Calculated properties

According to DFT-r2SCAN, the (110) surface of Au₂AgAl (P4/mmm) (6.6 Å film) has a work function Φ of 4.59 eV.
According to v2-sregTM, Ta₃TiSi₄ (Cmc2₁) has an electronic density of states near the Fermi level (within about 0.4 eV) of 0.507 states/eV per atom.
At the DFT-PBEsol level, Co₆BSiGe (P6̄) shows a ρ of 8.533 g/cm3, an average nearest-neighbour interatomic distance of 2.192 angstrom, a unit cell dimension a of 6.276 angstrom, a c-axis length of 2.654 angstrom, a mean bond length at the Si site for 11-fold coordination of 2.407 angstrom and a mean bond length at the Ge site for 11-fold coordination of 2.453 angstrom.
According to mBEEF, Ag₁₂Sn₂BiSb (I4/mmm) has an electronic density of states near the Fermi level (within about 0.4 eV) of 0.274 states/eV per atom and an energy relative to the composition-weighted average of Ag₆SnSb and Ag₆SnBi in their P4/mmm forms of 1.018 meV/atom.